Computed values

Crystal	System	Functional	Remark	Solution energy at the lowest site (from the free gas, negative if bound, median over 5 cells) [eV]	Solution energy at the lowest site with zero-point energy (from the free gas, negative if bound, median over 5 cells) [eV]
amorphous SiO2 of low density	one CO2 molecule	r²SCAN+rVV10	not checked against measurements; the glass is a bond-switching model	-0.45	-0.43